crystal; case; theory; remark; vertical ionization energy [eV]; adiabatic ionization energy [eV]; vertical electron affinity [eV]; adiabatic electron affinity (the anion is rearranged) [eV]; anion vertical detachment energy (the anion is rearranged) [eV]
gaseous YEtCl2; name: dichloro(ethyl)yttrium; r2SCAN-D4//ωB97X-D3(BJ); not checked against measurements; 8.71; 7.82; 0.80; 1.08; 1.39